First-principles data

orthorhombic Ta2PdTe5 [Cmcm, no. 63] by r2SCAN+rVV10 → volume 28 Å3/atom
WMoCr14 [P4/mmm] by r2SCAN meta-GGA → W local moment -0.84 μB, Mo local moment -1.04 μB
YCuAl2 [Cmcm] by r2SCAN meta-GGA → volume 19 Å3/atom
tetragonal SrIrCuGe2 [I-4m2, no. 119] by r2SCAN meta-GGA → ε″ (interband, 3 eV) 11, ε″ (interband, 5 eV) 6.6
monoclinic C13H19NO2 [Cc, no. 9] by r2SCAN+rVV10 → average electron effective mass 3.90 m0
monoclinic Ba6Pd2I3Br [C2/m, no. 12] by r2SCAN+rVV10 → minimum Ba–Pd interatomic distance 3.16 Å, minimum Ba–Br interatomic distance 3.36 Å, minimum Ba–I interatomic distance 3.54 Å
tetragonal PuTe2 [P4/nmm, no. 129] by r2SCAN+rVV10 → saturation magnetization 0.67 T, spin polarization P at the Fermi energy 86 %
tetragonal Sr2FeNbO6 [P4/mmm, no. 123] by r2SCAN+U → minimum Nb–O interatomic distance 1.95 Å, minimum Fe–O interatomic distance 2.00 Å, minimum Sr–O interatomic distance 2.81 Å